Ba₂In intermetallic (space group Pnma), (100) surface plane, Ba termination above Ba and In | r²SCAN | half the trace of the surface stress tensor (tensile positive): 0.7 N/m
Cr₂C (chromium carbide) (space group Pbcn), (023) surface plane, Cr₂C termination above Cr₂C | r²SCAN | half the trace of the surface stress tensor (tensile positive): -0.2 N/m
Mg₄NiPt₃ intermetallic (space group I4/mmm), (001) surface plane, a half-occupied layer of Pt termination above 2 Mg | r²SCAN | half the trace of the surface stress tensor (tensile positive): 1.2 N/m
Ge2AsS2 (space group C2/m), (20-1) surface, ending in S over As | r2SCAN+rVV10 | half the trace of the surface stress tensor (tensile positive): 0.8 N/m